Calculated properties

When Li2Ba6Pb3(P4O13)2(P2O7)2 (P-1) is calculated with DFT (r2SCAN), the electrons per atom (filled shells, P 3p) is 1.1, the band centre from the valence band top (filled shells, P 3p) is -5.50 eV, the electrons per atom (filled shells, O 2p) is 5.1 and the band centre from the valence band top (filled shells, O 2p) is -2.96 eV.

When Mn2SnF8 (C2/m) is calculated with r²SCAN+U, the electrons per atom (filled shells, F 2p) is 5.7 and the band centre from the valence band top (filled shells, F 2p) is -4.17 eV.

When Na2PdH4 (I4/mmm) is calculated with DFT (r2SCAN), the electrons per atom (filled shells, Pd 4d) is 9.3, the band centre from the valence band top (filled shells, Pd 4d) is -1.51 eV, the electrons per atom (filled shells, H 1s) is 1.3 and the band centre from the valence band top (filled shells, H 1s) is -2.19 eV.

When Ti3NbGa2C2 (P3m1) is calculated with DFT (r2SCAN), the electrons per atom (filled shells, Ti 3d) is 2.8, the band centre from the Fermi level (filled shells, Ti 3d) is -2.31 eV, the electrons per atom (filled shells, Nb 4d) is 4.1, the band centre from the Fermi level (filled shells, Nb 4d) is -2.87 eV, the electrons per atom (filled shells, Ga 4s) is 1.2 and the band centre from the Fermi level (filled shells, Ga 4s) is -5.91 eV.

We ran DFT (r2SCAN) on Hf6CoAs2 (P-62m) and found that its electrons per atom (filled shells, Hf 5d) is 3.1, its band centre from the Fermi level (filled shells, Hf 5d) is -2.07 eV, its electrons per atom (filled shells, Co 3d) is 7.8, its band centre from the Fermi level (filled shells, Co 3d) is -2.12 eV, its electrons per atom (filled shells, As 4s) is 1.5 and its band centre from the Fermi level (filled shells, As 4s) is -12.02 eV.

When YbMoO4Cl (P-1) is calculated with DFT (r2SCAN), the electrons per atom (filled shells, Yb 5d) is 1.1, the band centre from the valence band top (filled shells, Yb 5d) is -3.01 eV, the electrons per atom (filled shells, Yb 4f) is 13.1, the band centre from the valence band top (filled shells, Yb 4f) is -1.55 eV, the electrons per atom (filled shells, Mo 4d) is 3.4 and the band centre from the valence band top (filled shells, Mo 4d) is -4.39 eV.

When SrMgPt2In (I-4m2) is calculated with DFT (r2SCAN), the electrons per atom (filled shells, Pt 5d) is 9.3, the band centre from the Fermi level (filled shells, Pt 5d) is -3.15 eV, the electrons per atom (filled shells, In 5s) is 1.5, the band centre from the Fermi level (filled shells, In 5s) is -5.94 eV, the electrons per atom (filled shells, In 5p) is 2.5 and the band centre from the Fermi level (filled shells, In 5p) is -3.24 eV.

When Cs3Hg2SnBr9 (P-3m1) is calculated with r²SCAN+rVV10, the electrons per atom (filled shells, Sn 5p) is 1.6, the electrons per atom (filled shells, Br 4p) is 5.6 and the band centre from the Fermi level (filled shells, Br 4p) is -2.79 eV.

When MgRhAu2 (P4/mmm) is calculated with DFT (r2SCAN), the electrons per atom (filled shells, Rh 4d) is 8.7, the band centre from the Fermi level (filled shells, Rh 4d) is -1.57 eV, the electrons per atom (filled shells, Au 5d) is 9.7 and the band centre from the Fermi level (filled shells, Au 5d) is -4.58 eV.

When Cs2Rb2CdAs2 (R-3m) is calculated with r²SCAN+rVV10, the electrons per atom (filled shells, As 4s) is 1.8, the band centre from the valence band top (filled shells, As 4s) is -9.20 eV, the electrons per atom (filled shells, As 4p) is 4.7 and the band centre from the valence band top (filled shells, As 4p) is -0.81 eV.

We ran DFT (r2SCAN) on Sc4NiZn3 (P4/mmm) and found that its electrons per atom (filled shells, Sc 3d) is 2.1, its band centre from the Fermi level (filled shells, Sc 3d) is -1.71 eV, its electrons per atom (filled shells, Ni 3d) is 8.9, its band centre from the Fermi level (filled shells, Ni 3d) is -2.05 eV, its electrons per atom (filled shells, Zn 3d) is 9.9 and its band centre from the Fermi level (filled shells, Zn 3d) is -7.26 eV.

When Sr3ScCrO6 (R-3c) is calculated with r²SCAN+U, the electrons per atom (filled shells, Sc 3d) is 1.3, the band centre from the valence band top (filled shells, Sc 3d) is -2.92 eV, the electrons per atom (filled shells, Cr 3d) is 4.1, the band centre from the valence band top (filled shells, Cr 3d) is -1.98 eV, the electrons per atom (filled shells, O 2p) is 5.2 and the band centre from the valence band top (filled shells, O 2p) is -2.52 eV.